Computed values

[rev-vdW-DF2//r2SCAN+rVV10] Si(100)-(2×1), with one H on each dimer atom, reaction Si-H* + TaCl5 → Si-TaCl4* + HCl (ligand exchange on a hydrogen-ended surface), 1.18 nm² cell (remark: not checked against measurements): adsorption energy before reaction (negative if bound) = -0.78 eV, reaction energy (from the separated reactants to the separated products) = 0.48 eV, reaction energy (from the separated reactants to the adsorbed products, before desorption) = 0.33 eV, desorption energy of the gaseous product = 0.15 eV